{"compound": "orthorhombic Ge₃Si₇", "space_group": "Imm2, No. 44", "system": "under uniaxial strain of +0.5% in the [010] direction", "method": "PBEsol", "volume per atom [A^3/atom]": 20.8}
{"compound": "beta-BaZn₂P₂", "method": "PBEsol", "N(E) within ~0.2 eV of EF [states/eV per atom]": 0.051}
{"compound": "Cd3Se2Te", "space_group": "P3m1", "system": "+3% biaxial strain in the (0001) plane", "method": "PBEsol", "remark": "without LO-TO splitting", "maximum zone-center phonon frequency (no LO-TO splitting) [cm-1]": 187}
{"compound": "hexagonal NaIF₂", "space_group": "P6₃/mmc, No. 194", "method": "PET-MAD-S 1.6+D3(BJ) (machine-learned potential)", "volume per atom [A^3/atom]": 19.9}
{"compound": "orthorhombic Ti₃MoIr₂", "space_group": "Cmmm, No. 65", "system": "ε_biax = -1% in the (001) plane", "method": "HISS", "calculated energy band gap [eV]": 0.00}
{"compound": "orthorhombic NbRu₄Al₃", "space_group": "Pmmm, No. 47", "method": "PBEsol", "N(E) within ~0.2 eV of EF [states/eV per atom]": 0.581, "Hill-averaged shear modulus GH [GPa]": 111.2, "Young's modulus (Voigt–Reuss–Hill average) [GPa]": 287.2, "VRH Poisson's ratio": 0.291, "polycrystalline longitudinal sound velocity [km/s]": 6.588, "polycrystalline transverse sound velocity [km/s]": 3.577}
{"compound": "α-TiPd", "system": "ε_biax = +2.4% in the (100) plane", "method": "PET-MAD-S 1.6 (machine-learned potential)", "lowest zone-centre optic mode frequency (negative when imaginary) [cm-1]": 73.68}
{"compound": "TiSe2", "space_group": "Fd-3m", "method": "GFN1-xTB (tight binding)", "lowest zone-centre optic mode frequency (negative when imaginary) [cm-1]": 60.64}
{"compound": "tetragonal Ag₂HfZn₃", "space_group": "P4/mmm, No. 123", "system": "in the Mg₂HfZn₃ lattice", "method": "PBEsol", "out-of-plane (c-axis) ρλ product [10⁻¹⁶ Ω m²]": 15.68}
{"compound": "rhombohedral MgY₂SiO₆", "space_group": "R3̄, No. 148", "method": "LDA", "mean electronic dielectric constant ε∞": 4.235, "zero-frequency electronic refractive index (directional average)": 2.058, "Δn (ne − no)": -0.044}
{"compound": "cubic perovskite strontium metasilicate", "system": "under uniaxial strain of -1.5% in the [110] direction", "method": "HSE06", "calculated smallest valence-to-conduction band gap at the same k-point [eV]": 5.419}
{"compound": "cubic Sr₂LuPO₆", "space_group": "Fm3̄m, No. 225", "method": "r²SCAN+D3(BJ)-ATM", "mean electronic dielectric constant ε∞": 3.818, "zero-frequency electronic refractive index (directional average)": 1.954, "Δn (ne − no)": 0.000}
{"compound": "Nb2RhSi2", "space_group": "P4/mbm", "method": "OFR2", "calculated energy band gap [eV]": 0.00}
{"compound": "monoclinic CdHg₂ZnTe₃S", "space_group": "Cm, No. 8", "method": "r2SCAN", "highest Γ-point phonon frequency of the simulation cell [cm-1]": 253.3, "enthalpy of mixing ΔH_mix from the Cm end members CdHg₂ZnTe₄ and CdHg₂ZnS₄ [meV per atom]": 26.69}
{"compound": "WMo3N4", "space_group": "Pmm2", "method": "PBEsol", "lowest zone-centre optic mode frequency (negative when imaginary) [cm-1]": 118.9, "electron-phonon coupling parameter": 1.194, "mean free path of electrons at 300 K [nm]": 2.530}
{"compound": "AlAs (aluminum arsenide)", "system": "ε_biax = +0.5% in the (111) plane", "method": "PBEsol", "calculated energy band gap [eV]": 1.30, "experiment": "unstrained AlAs (F-43m): band gap 2.16 eV (298 K)"}
{"compound": "MgAcGeBr", "space_group": "R-3m", "method": "rVV10", "volume per atom [A^3/atom]": 31.1}
{"compound": "cubic Co₂MnIn", "space_group": "Fm3̄m, No. 225", "method": "LDA", "lowest zone-centre optic mode frequency (negative when imaginary) [cm-1]": 204.0}
{"compound": "orthorhombic Mg₃Au₂Cu", "space_group": "Cmmm, No. 65", "method": "PBEsol", "lowest zone-centre optic mode frequency (negative when imaginary) [cm-1]": 31.28}
{"compound": "orthorhombic SrAl₂S₂Se₂", "space_group": "Cccm, No. 66", "method": "HSE12s", "bulk modulus B0 [GPa]": 36}
{"compound": "trigonal Ba₃SrTa₂O₉", "space_group": "P3̄m1, No. 164", "system": "ε_biax = -2% in the (0001) plane", "method": "r2SCAN", "lattice strain Δd/d0 of the (0001) planes [%]": 2.564}
{"compound": "cubic Hf₃Bi", "space_group": "Pm3̄n, No. 223", "method": "WC", "volume per atom [A^3/atom]": 22.0}
{"compound": "rhombohedral Mg₃ZnSTe₃", "space_group": "R3m, No. 160", "method": "HSE06", "E_f [eV/atom]": -1.01}
{"compound": "cubic MnPt₇", "space_group": "Fm3̄m, No. 225", "method": "PBEsol", "remark": "not the ground state; doubtful: two programs disagree under PBEsol", "net magnetic moment μ [μB/atom]": 0.63}